Computed values

When Hg substituting for Ga (site 2 of 3) in In3Ga3SeTe5 (Cm) (1 in 9) is calculated with rVV10, the substitutional energy is 0.94 eV.

When an O-for-N substitution (site 3 of 3) in Hf2MoN3 (P-6m2) (1 out of 24) is calculated with DFT-LDA, the N(E) within ~0.4 eV of EF is 0.523 states/eV per atom.

We ran HSE on the (100) surface of Rb2AgCl7 (C2/m) (10.0 Å film) and found that its computed direct band gap is 1.854 eV.

When a neutral Ge-on-Nb antisite (next to 9 Ge and 1 Si) in Ti2Nb2Ge7Si (C2) (24-atom cell, from the pure elements) is calculated with vdW-DF3-opt1 (remark: doubtful: it includes the strain energy of another functional's geometry), the formation energy is 3.38 eV.

When LuPt2Si2 (P4/nmm) is calculated with GAM, the N(E) within ~0.4 eV of EF is 0.455 states/eV per atom.

We ran r2SCAN+rVV10 on a N-for-Se substitution (site 1 of 2) in 4H(b)-tantalum diselenide (1 out of 24) and found that its N(E) within ~0.4 eV of EF is 0.535 states/eV per atom.

We ran r2SCAN+SOC on a Nb-for-Mo substitution (site 2 of 4) in TiMo7 (P4/mmm) (1 out of 28) and found that its N(E) within ~0.4 eV of EF is 0.540 states/eV per atom.

We ran TASK on Pb2Sn2SeS2Te (Amm2) and found that its computed energy gap is 0.64 eV.

We ran r²SCAN on the (010) surface of KNaC2 (Pnma) (13.6 Å film) and found that its E_vac − E_VBM is 4.86 eV.

When a (110)-oriented surface of Ti2WRh (P4/mmm) (d_slab = 6.6 Å) is calculated with r²SCAN, the surface energy is 2.68 J m⁻².

We ran MACE-MPA-0 (machine-learned potential) on a neutral Fe vacancy (site 1 of 2) in Fe3Co8Ga5 (R-3m) (48-site supercell, all Δμ = 0 relative to the elemental phases) and found that its formation energy is 1.75 eV.

We ran DFT-LDA on Cd3Al2GaAs3Se3 (Cm) (remark: doubtful: it includes the strain energy of another functional's geometry) and found that its energy of mixing ΔE_mix (reference states: CdAlAsSe and CdGaAsSe, both in space group R3m) is 0.999 meV/atom.

We ran HISS on a P-for-In substitution in monoclinic indium germanate (1 out of 6) and found that its computed widest gap in the density of states around EF is 3.695 eV and its computed HOMO-LUMO gap is 3.695 eV. As measured, undoped In2Ge2O7 (C2/m) has a band gap of 4.43 eV.

We ran GGA-PBEsol on BaMgAu2Zn (I-4m2) (remark: without LO-TO splitting) and found that its highest Γ-point phonon frequency is 239 cm⁻¹.

When a (100)-oriented slab of Ti2Pd2Ag (with a thickness of about 15 Å, orientation given in the ordered crystal's own axes) is calculated with HSE (remark: doubtful: the cells may be in different spin or electronic states, so their differences needn't come from the stated change), the N(E) within ~0.2 eV of EF is 0.646 states/eV per atom.

We ran r²SCAN on a Na-for-Ca substitution in BaCaZnIn (F-43m) (1 out of 8) and found that its a is 7.982 angstrom, its average of the 8 shortest interatomic distances from the doping site is 3.511 angstrom and its change in average atomic volume is -0.013 %.

When Zr4In2N (I4_1/amd) is calculated with HISS, the N(E) within ~0.4 eV of EF is 0.431 states/eV per atom.

When K2C4N4IBr (C2/m) is calculated with HSE, the computed energy gap is 6.09 eV.

When the (100) surface of PtB (I4/mmm) (5.7 Å film) is calculated with HISS+SOC (remark: doubtful), the E_vac − EF is 4.97 eV.

We ran r²SCAN on Cu3InTiSe4 (P-43m) and found that its computed energy gap is 1.39 eV.

We ran r2SCAN+rVV10 on the (110) surface of Zr5TiZn4 (P4/mmm) (9.2 Å film) and found that its N(E) within ~0.2 eV of EF is 0.827 states/eV per atom.

We ran r²SCAN on Ni substituting for Ge in MgGeP2 (I-42d) (1 in 8) and found that its net spin magnetisation per cell is 1.997 μB and its largest local spin magnetic moment μ_spin is 0.801 μB.

When Sn substituting for Cu in Cu (Fm-3m) (1 in 27) is calculated with GGA-PBEsol, the N(E) within ~0.4 eV of EF is 0.314 states/eV per atom.

When La2SeS3 (Pc) is calculated with MACE-MPA-0 (machine-learned potential), the average volume per atom is 23.8 Å3/atom.